First-principles data

| formula | space group | experimental value | theory | remark | net magnetization [Bohr magnetons per atom] |
|---|---|---|---|---|---|
| CuGd<sub>2</sub>KS<sub>4</sub> | Cmcm | - | r2SCAN+rVV10 | - | 0.00 |
| Ge₂HoMo₂Ru₄ | P4/mmm, tetragonal | - | GGA-PBE | 4f moments left out | 0.00 |
| Tc<sub>2</sub>PrNaO<sub>6</sub> | Pmn2<sub>1</sub> | - | r2SCANh | 4f moments left out | 0.00 |
| ZnO | Pnma | ZnO (P63mc): saturation moment per atom 0.0045 μB (298 K, defect-induced, 480 nm sputtered oxygen-tuned film; thicker films diamagnetic, SQUID magnetometry) | GGA-PBE | - | 0.00 |
| Co<sub>2</sub>LuGdO<sub>6</sub> | Pmc2<sub>1</sub> | - | r²SCAN | - | 0.70 |
| CdAg<sub>2</sub>Gd<sub>2</sub> | P4/mbm | - | r²SCAN | - | 3.13 |
| Mg<sub>2</sub>Li<sub>2</sub>NaH<sub>7</sub> | I4/mmm | - | r²SCAN | - | 0.00 |
| TaAuNaTe<sub>3</sub> | P2<sub>1</sub>/m | - | r²SCAN | - | 0.00 |
| Pt<sub>2</sub>Y<sub>3</sub>Ge<sub>5</sub> | Cmcm | - | r²SCAN | - | 0.00 |
| GaZn<sub>2</sub>TlTe<sub>4</sub> | Ama2 | - | r²SCAN | - | 0.00 |
| Na2AuBi | P63/mmc | - | r²SCAN | - | 0.00 |
| ZrCl<sub>2</sub> | P-1 | - | r2SCAN+rVV10 | - | 0.00 |